Cs2ZrMo3O12 [C2/c] by r²SCAN → hole mass along the b-axis 6.0 m0, c-axis hole effective mass 14 m0
LaAgGa6 [P4/mmm] by r²SCAN → free-carrier plasma frequency 4.32 eV, Fermi-surface rms average of vF 8.04 ×10⁵ m/s, figure of merit ρ0λ 22.9 ×10⁻¹⁶ Ω m², ħω_p,min 3.40 eV, maximum plasma frequency 4.71 eV, ρ × λ (best axis) 19.8 ×10⁻¹⁶ Ω m²
YPt3Si [P4mm] by r²SCAN → shear elastic modulus 73.4 GPa, modulus of elasticity in tension 193 GPa, Poisson ratio (ν) 0.32, calculated density 13.2 g/cm3, hydrostatic bulk modulus 174 GPa, universal anisotropy factor AU 0.13
YCuGa [Pnma] by r²SCAN → C_abs/V of a small sphere in water (400–700 nm) 23 μm²/μm³, C_abs/V of a small sphere in water (700–1350 nm) 6.0 μm²/μm³
Ta2V4Co3C3 [C2/c] by r²SCAN → number of electrons in occupied 5d states per Ta atom 3.9, mean energy of the filled tantalum 5d states measured from the Fermi level -3.20 eV, number of electrons in occupied 3d states per V atom 3.9, mean energy of the filled vanadium 3d states measured from the Fermi level -2.88 eV, number of electrons in occupied 3d states per Co atom 7.7, mean energy of the filled cobalt 3d states measured from the Fermi level -2.67 eV
Sr2NiPt3Sn4 [P-4m2] by r²SCAN → theoretical band gap 0.00 eV
Sc2Ni2In [P4/mbm] by r²SCAN → C11 172 GPa, C12 79.5 GPa, C13 80.3 GPa, C33 142 GPa, C44 49.8 GPa, C66 51.1 GPa
Sn2GeF8 [C2/m] by r2SCAN+rVV10 → number of electrons in occupied 5s states per Sn atom 1.8, Sn 5s-band center vs. VBM (occupied states) -2.76 eV, number of electrons in occupied 5p states per Sn atom 0.8, Sn 5p-band center vs. VBM (occupied states) -3.49 eV, number of electrons in occupied 4s states per Ge atom 0.5, Ge 4s-band center vs. VBM (occupied states) -9.26 eV